- reaction MoH2Cp2* → MoHCp2* + H* on Si-terminated tetragonal MoSi2(112) precovered with 3.0 (Cp) per nm², supercell area of 1.65 nm²: harmonic transition-state theory on rev-vdW-DF2 (remark: this method missed its lab check on clean surfaces' barriers; the search may have missed a lower arrangement of the layer; any barrier to entering the layer is left out; may be too fast, as any rise to the separated fragments isn't counted) log10 of the reaction probability per collision from the gas (300 °C, if the layer doesn't block it) -3.6
- RuCl2(CO)3* → RuCl(CO)3* + Cl* on Ru/Si-terminated CsCl-type RuSi(110) with 5.1 Cl/nm² preadsorbed, supercell area of 0.97 nm²: harmonic transition-state theory on optB88-vdW//rev-vdW-DF2 (remark: the same calculation in rev-vdW-DF2 missed its lab check on clean surfaces' barriers; the surface itself rearranges; the layer rearranges into a higher form than its reference, and a lower one may exist; may be too fast, as any rise to the separated fragments isn't counted) log10 of the reaction probability per collision from the gas (300 °C, if the layer doesn't block it) 0.0